Simulation summary

ωB97M-V//r2SCAN+rVV10 predicts that the ligand transfer F* + SiCl4 → Cl* + SiFCl3, which hands Cl to a top Sc atom (originally bonded to 5 F) on ScF3(100) surface at its five-coordinated site (1.62 nm² cell) (remark: r2SCAN+rVV10 missed its lab check on barriers; a more strongly bound state lies off this path) has an overall barrier (largest rise from any state to a later one, desorption included) of 0.34 eV.